First-principles data

monoclinic ZrO2, missing O atom adjacent to a Si-for-Zr substitution, charge -1, spin 1/2, on the O site with 3 Zr at a mean 2.09 Å, about C1 symmetry, nucleus: Zr with 6 O at 2.03 to 2.31 Å and 1 Si at 2.77 Å, 2.77 Å from the atom with the most spin by PBEsol on HSE06 geometries (remark: the isotropic part lacks core polarization) -> anisotropic component (A∥ − A_iso)/2 of the ⁹¹Zr hyperfine tensor -9.50 MHz
HfZrO4 (space group Pc), Al on Zr's site next to F on O's site, polar orthorhombic phase, Hf and Zr in alternate (001) planes, charge -1, spin 1/2, on the O site with 1 Hf and 2 Zr at a mean 2.11 Å, about C1 symmetry, nucleus: Zr with 6 O at 2.08 to 2.44 Å and 1 F at 2.47 Å, with the most spin by DD-PBE0 on HSE06 geometries (remark: hardly checked against measurements for such a metal; the orbital term is left out, and may be large; the isotropic part lacks core polarization) -> anisotropic component (A∥ − A_iso)/2 of the ⁹¹Zr hyperfine tensor -13.1 MHz
zircon (ZrSiO4), missing O atom adjacent to a F-for-O substitution, charge 0, spin 1/2, about Cs symmetry, nucleus: Zr with 7 O at 2.10 to 2.29 Å, 3.01 Å from the atom with the most spin by PBEsol on HSE06 geometries (remark: hardly checked against measurements for such a metal; this charge is never the stable one; the orbital term is left out, and may be large; the isotropic part lacks core polarization) -> anisotropic component (A∥ − A_iso)/2 of the ⁹¹Zr hyperfine tensor -3.77 MHz